a Si dangling bond (backed by two C and one N) with added SH near the interface of nitrided SiO2 on 4H-SiC(11-20), 0.7 Å into the 4H-SiC from interface 2 by HISS (remark: one site in one model; shallow levels aren't counted; a lower structure may be missing) → stable charge across the gap of 4H-SiC 0.00 e